First-principles data

[r2SCAN molecular dynamics] monoclinic HfO2(-111), initially bare, with O replaced by 2 F at 5.3 per nm², recoil ejection of HfF4 from the surface, kick along the outward normal to the group HfF4 as a whole with ligands that it shared with its neighbours, which has 3 Hf-O, 1 Hf-F and 4 F-Hf bonds to the surface and whose Hf lies 1.86 Å below the highest atom, 1.31 nm² cell at 0 K, one trajectory after a recoil of 15.76 eV, the departing fragment being the kicked atoms with any ligands that hung on them, less any that have broken away (remark: may be off, as the trajectory didn't conserve energy well): force pulling the departing fragment back at t = 153.32 fs = 1.61 eV/Å, force pulling the departing fragment back at t = 189.13 fs = 0.99 eV/Å, force pulling the departing fragment back at t = 228.13 fs = 0.83 eV/Å, force pulling the departing fragment back at t = 272.27 fs = 0.30 eV/Å